Na$_{3}$PO$_{4}$ (Pnma, No. 62) by r2SCAN meta-GGA → volume 12.2 Å³ per atom